First-principles data

We ran HISS on C10H24Cu2N4O8 [P-1] (at 0.5 GPa) (remark: not the ground state) and found that its calculated energy band gap is 4.36 eV.
We ran r2SCAN meta-GGA on IrPd2NiSi4 [Pm, #6] and found that its calculated energy band gap is 0.00 eV.